First-principles data

transition state for conversion of Ta(CH3)2Cl2F and HF into Ta(CH3)Cl2F2 and CH4 by homogeneous vapor-phase protonolysis, singlet-state reaction
functional: ωB97X-D3(BJ)
r(Ta–C) for the bond being broken: 2.32 Å
breaking-bond Ta-C MBO: 0.75
r(H–F) for the bond being broken: 1.08 Å
breaking-bond H-F MBO: 0.57
d(Ta–F) of the forming bond: 2.26 Å
MBO of the forming Ta–F bond: 0.36

am-Ga2O3, O atom (bonded to 3 Ga at 1.82 to 1.99 Å) (the lower in coupling of 2 such), defect-free, melt-quenched sample 8
functional: HSE06 on r²SCAN geometries
remark: such values missed their lab check; a learned potential made the glass
¹⁷O C_Q: 5.28 MHz

non-crystalline In-Ga oxide of metal composition In:Ga = 1:1, Ga atom (bonded to 4 O; 3.70 Å from the defect) at interstitial H (charge +1; as a hydroxyl; nearest metals In at 2.7 Å, In at 2.7 Å, In at 2.8 Å, Ga at 3.0 Å and Ga at 3.4 Å)
functional: r2SCAN
remark: not checked against measurements; a learned potential made the glass; without the cell's charged background, about 0.2 eV higher per unit of positive charge; with the core hole its sign may differ
initial-state chemical shift of the Ga 1s binding energy from its mean in the defect-free film: 0.04 eV
initial-state chemical shift of the Ga 1s XPS binding energy from the same atom's defect-free value: 0.05 eV

one V atom on a substrate-free 1T-PtS2 single layer with an isolated S vacancy in the upper atomic plane of S
functional: RPBE on r²SCAN+rVV10 geometries
remark: not checked against measurements; a trap on the path costs more to leave; from below, a trap on the path costs more to leave
activation energy for passing through the sheet from above, starting from the landing site: 1.35 eV
crossing barrier from the lower face to the upper face, with the landed adatom as initial state: 1.14 eV

wurtzite aluminium nitride, Mg_Al-Si_Al, charge +1, spin 1/2, about C1 symmetry, nucleus: N with 3 Al at 1.90 to 1.91 Å and 1 Mg at 2.24 Å, with the most spin
functional: r²SCAN on HSE06 geometries
remark: in a test radical the isotropic part was over 25% off the all-electron value
¹⁴N Fermi contact hyperfine constant: 30.1 MHz
¹⁴N anisotropic hyperfine constant b (A∥ = a + 2b): 26.1 MHz

amorphous Si3N4 slab bearing 4.3 NH2 and 4.3 NH per square nanometer of surface, band of the antisymmetric N-H stretch of NH2 bonded to Si (the lower in wavenumber of 2 such; one mode per cell) at the reacting site before the step N-H* + Hf(NMe2)4 → N-Hf(NMe2)3* + HNMe2, A_cell = 1.2 nm²
functional: rev-vdW-DF2
remark: such values missed their lab check in r2SCAN+rVV10; one small patch, and a learned potential made the glass
vibrational frequency in the harmonic approximation: 3464 cm⁻¹

interstitial Ir atom in a-SiO2 with an OH:Si ratio of 1:6, charge +2 e, most stable site in each amorphous cell, cell-averaged
functional: r2SCAN
remark: this method missed its lab check; the glass is a bond-switching model
dNN of Ir: 2.07 Å

Si(OH)3–CH3 + HF (aqueous Si–C cleavage, low-k organosilicate cluster model), etchant at 1 mol/L, no additional explicit waters, associative path
functional: r²SCAN-D4/SMD//B3LYP-D4
remark: this method missed its lab check; the change with temperature is unreliable
log10 of the per-bond transition state theory rate in s⁻¹ at 80 °C in 1 M etchant: -8.9

polar orthorhombic (Pca21) HfO2 with Gd on 6.25% of the cation sites and compensating vacancies on 1.56% of the O sites, clamped to the polar phase's (001) plane at -3% biaxial strain, in its own lowest orientation, one quasi-random Hf30Gd2O63 cell
functional: r²SCAN+rVV10
remark: not checked against measurements
short lattice constant of the pseudocubic cell: 4.885 Å
bpc (apc ≤ bpc ≤ cpc): 5.093 Å
pseudocubic long-axis length: 5.310 Å

reaction Rh(EtCp)(cod)* → Rh(cod)* + (EtCp)* on Rh(100), cod: 1,5-cyclooctadiene
functional: rev-vdW-DF2
remark: this method puts whole depositions too far uphill; an adsorbed state has a lower form, perhaps behind a barrier
reaction energy at infinite separation of the adsorbed species: -2.59 eV

the gas-phase dissociative ionization e⁻ + SnH3(NHtBu) → SnH2(NHtBu)⁺ + H + 2 e⁻
functional: CCSD(T)//ωB97X-D3(BJ)
remark: not checked against measurements
0 K thermochemical threshold energy: 9.59 eV

reaction of RuF5 with HI to form RuF4I and HF in the gas phase
functional: PW6B95-D3(BJ)//ωB97X-D3(BJ)
remark: the same calculation in ωB97M-V missed its lab check on transition metals' reaction enthalpies
ΔH_rxn at 298 K: -124.4 kJ mol⁻¹

InAlP2 in space group P-4m2 doped to 6.8×10²⁰ cm⁻³ with Te on the P sublattice (3.12% of sites), non-SOC calculation, ordered alloy host at its undoped r2SCAN lattice constants, periodic neutral impurity array
functional: r2SCAN
remark: not checked against measurements
Fermi level relative to the conduction band minimum in the rigid-band model of the undoped host with the same number of electrons: 0.264 eV
density of states at EF with the host bands unperturbed and EF shifted to give the same electron concentration: 4.8e+21 per eV per cm³

[Hf(OH)2(H2O)6]²⁺ + C2H5NO2 = [Hf(C2H4NO2)(OH)(H2O)4]²⁺ + 3 H2O (aqueous), ligand, in any protonation state: acetohydroxamate
functional: PBE0-D3(BJ)/SMD//B3LYP-D4 with 12 explicit outer waters
remark: not checked against measurements, and ωB97M-V/SMD's mean absolute error on binding constants is 2.5 log units
log10 equilibrium constant (25 °C): 10.9

MgO in Fm-3m, N on O's site next to interstitial H, charge -1, spin 1/2, about Cs symmetry, nucleus: O with 1 H at 1.91 Å and 6 Mg at 2.02 to 2.26 Å, 1.91 Å from the atom with the most spin, mean of 2 alike
functional: HSE06
remark: this charge is never the stable one; the sign means little, as η is near 1
e²qQ/h for ¹⁷O: 0.66 MHz
asymmetry of the EFG tensor: 0.97

isolated H2S molecule on unsupported graphene perforated by a one-ring, six-atom pore
functional: rev-vdW-DF2 on r²SCAN+rVV10 geometries
remark: r2SCAN+rVV10 missed its lab check on the few such cases measured; the molecule can also react with the sheet
physisorption binding energy Eb (negative for a bound state): -0.276 eV